- reaction of adsorbed N2H4 with adsorbed I to produce adsorbed NH2NH and HI on the Mo/N-terminated (001) surface of β-Mo2N: optB88-vdW//rev-vdW-DF2 (remark: the same calculation in rev-vdW-DF2 missed its lab check) reaction barrier referenced to the separately adsorbed reactants 1.99 eV
- adsorbate-free Pd(111) surface, ordered monolayer of the carboxylic acid C5H10O2 (R-COOH → RCOO* + ½ H2, R = butyl), 3.81 molecules per nm², 1 per cell: rev-vdW-DF2 (remark: this kind of calculation missed its lab check; r2SCAN+rVV10's magnetism here may be an artefact) ML thickness (top atom of uncoated substrate to top atom of film, leaving out H) 5.2 Å
- 4H-SiC in P63mc, Cl on C's site next to a vacancy of Si, in its lowest form at each charge: HSE06 (remark: not checked against measurements) lowest principal value of the defect elastic dipole, q = -1, Fermi energy at the valence-band maximum (expansion positive) 4.7 eV, intermediate principal value of the force dipole tensor (elastic dipole, positive for dilation of the crystal) in the -1 charge state, EF at the valence band top 13.1 eV, elastic dipole tensor, max. principal value (q = -1, EF at VBM, > 0 for expansion) 16.2 eV
- bare rhodium (111) substrate, band of the symmetric C-H stretch of CH3 bonded to three Rh (one mode per cell) at the reacting site after the step InMe3 → InMe2* + Me*, 1.0 nm² cell: rev-vdW-DF2 (remark: the product may have lower forms) bond length averaged over the stretching bonds 1.125 Å